Task: estimate the evGW0@PBEsol result for NaKMg2BiSb (space group Aem2).
Answer: theoretical smallest direct gap 0.940 eV

Task: estimate the HSE06 hybrid DFT result for MgNbPt2 (space group P4/mmm) (remark: doubtful).
Answer: mean Fermi velocity 9.356 10⁵ m/s

Q: What does DFT (PBEsol) give for intermetallic Pu3Ga (space group P4mm)?
A: The bulk modulus is 92 GPa.

Q: What does vdW-DF-C09 give for Ti2S2TeSe (space group Pmc2_1)?
A: The density of states within about 0.4 eV of the Fermi level is 0.388 states/eV per atom.

Q: What does AM05 give for the cesium rhenium fluoride Cs2ReF6 (space group P-3m1)?
A: The largest spin moment on one atom is 2.300 μB.

Task: estimate the BEEF-vdW result for intermetallic TiGa12 (space group Im-3).
Answer: theoretical band gap 0.00 eV

Task: estimate the PET-OMat-S (machine-learned potential) result for intermetallic BaAu4Sn (space group F-43m).
Answer: volume 23.3 Å³ per atom

Q: What does PBEsol0 give for Xe (space group Fm-3m) (at 4 GPa)?
A: The theoretical smallest direct gap is 8.163 eV.
In experiments on Xe (fcc, Fm-3m) at ambient pressure, the band gap is 9.3 eV.

Q: What does HSE06 hybrid DFT give for S (space group Pm-3m) (at 1.5 GPa) (remark: doubtful)?
A: The mean Fermi velocity is 18.05 10⁵ m/s.

Q: What does vdW-DF-cx give for RhCo3Ag (space group R3m)?
A: The density of states within about 0.2 eV of the Fermi level is 1.127 states/eV per atom, the spin polarisation near the Fermi level is -50.78 % and the largest spin moment on one atom is 1.773 μB.

Q: What does r2SCAN meta-GGA give for intermetallic Au6Ga (space group R-3) (at 5 GPa)?
A: The lattice constant a is 11.84 Å, the lattice constant c is 2.928 Å, the density is 17.55 g/cm³, the mean distance to the nearest neighbour is 2.624 Å and the mean distance from the Ga site to its 8 nearest neighbours is 2.700 Å.

Task: estimate the HSE06 hybrid DFT result for ScPS2Se2 (space group P1) (remark: without LO-TO splitting).
Answer: top optical phonon 584 cm⁻¹

Task: estimate the DFT-LDA result for intermetallic Y2Ni2Sn (space group Immm) (on the lattice of Y2Ni2Al).
Answer: theoretical band gap 0.00 eV

Task: estimate the HSE06+D3 result for W2TiS5Te (space group Cm) (+1% biaxial strain in the (001) plane).
Answer: lattice constant a 16.22 Å, lattice constant b 3.279 Å, lattice constant c 7.430 Å, density 6.472 g/cm³, mean distance to the nearest neighbour 2.418 Å and shortest distance from Te to its first shell of neighbours 2.718 Å

Task: estimate the PET-OMAD-S (machine-learned potential) result for the rubidium beryllium antimonide RbBeSb (space group P6_3/mmc).
Answer: elastic constant C44 15.97 GPa, Poisson's ratio (Hill average) 0.190, longitudinal speed of sound in a polycrystal 3.941 km/s, transverse speed of sound in a polycrystal 2.438 km/s and elastic Debye temperature 261.6 K

Task: estimate the vdW-DF2 result for intermetallic FeCo4Pt6Rh (space group Pmm2).
Answer: net moment 0.99 μB per atom

Task: estimate the r2SCAN meta-GGA result for Al5InP2As4 (space group P3m1) (+2% uniaxial strain along [1-100]).
Answer: volume 23.1 Å³ per atom

Q: What does DFT (PBEsol) give for CsSnI2Br perovskite (space group P4/mmm)?
A: The volume is 43.7 Å³ per atom.

Task: estimate the HISS result for the hafnium zirconium platinum germanide HfZr2Pt4Ge4 (space group Immm).
Answer: theoretical band gap 0.00 eV

Q: What does r2SCAN meta-GGA give for the cesium rubidium lead bromide CsRbPb2Br6 (space group P4/mmm) (+1.2% shear strain between [110] and [001])?
A: The energy relative to the unstrained cell is 0.081 meV/atom and the shear stress is 0.051 GPa.

Q: What does DD-r2SCANH give for BaP2O4H4 (space group Ccce) (-1% uniaxial strain along [001])?
A: The theoretical band gap is 8.36 eV.

Q: What does DFT (PBEsol) give for the chromium boride CrB2 (space group Cmmm) (spins parallel)?
A: The net moment is 0.25 μB per atom.

Q: What does DFT (PBEsol) give for the iron aluminum silicide Fe5AlSi4 (space group P4/mmm)?
A: The density of states within about 0.2 eV of the Fermi level is 0.348 states/eV per atom.

Q: What does PBE0 give for Pb4ZnSe3Te2 (space group R-3m)?
A: The theoretical smallest direct gap is 1.392 eV.

Q: What does HSE06 hybrid DFT give for Sc3Sb2Te (space group P-3m1)?
A: The elastic constant C33 is 109.5 GPa, the elastic constant C44 is 55.82 GPa, the Poisson's ratio (Hill average) is 0.246, the longitudinal speed of sound in a polycrystal is 4.778 km/s, the transverse speed of sound in a polycrystal is 2.772 km/s and the elastic Debye temperature is 312.3 K.

Q: What does rVV10 give for C10H6Cl2N2O4 (space group P-1) (-1% biaxial strain in the (001) plane)?
A: The energy relative to the unstrained cell is 0.188 meV/atom and the mean in-plane stress, positive in tension is -0.292 GPa.

Task: estimate the PET-MAD-S 1.6 (machine-learned potential) result for intermetallic Y3Ga7 (space group Cmmm) (remark: without LO-TO splitting).
Answer: top optical phonon 202 cm⁻¹

Task: estimate the PET-MAD-S 1.6 (machine-learned potential) result for B1 AlN (-3% uniaxial strain along [110], other dimensions held).
Answer: energy relative to the unstrained cell 13.96 meV/atom and uniaxial stress, positive in tension -18.74 GPa

Q: What does r2SCAN meta-GGA give for Ba3RuFe2Se9 (space group P-3m1)?
A: The density of states within about 0.4 eV of the Fermi level is 0.680 states/eV per atom, the spin polarisation near the Fermi level is -35.89 % and the largest spin moment on one atom is 3.233 μB.

Task: estimate the DD-r2SCANH result for C6H4S4 (space group P-1) (at 1 GPa).
Answer: theoretical smallest direct gap 3.337 eV

Q: What does r2SCAN meta-GGA give for Zr3CN2 (space group P-3m1)?
A: The density of states within about 0.4 eV of the Fermi level is 0.273 states/eV per atom and the energy relative to the P-6m2 order is -2.538 meV/atom.

Task: estimate the HSE06 hybrid DFT result for intermetallic Hf5Os4Co (space group P4/mmm).
Answer: theoretical band gap 0.00 eV